Calculated properties

- zirconium carbide [Fm-3m], vacancy-mediated manganese diffusion, occupying the C lattice site, associated with a missing C atom: optB86b-vdW on r2SCAN geometries (remark: not checked against measurements; a lower path may be missing; activation energies built on it missed their lab check) Em (3D) 2.18 eV, highest saddle-point energy for solute jumps, relative to the most stable solute–vacancy pair 2.18 eV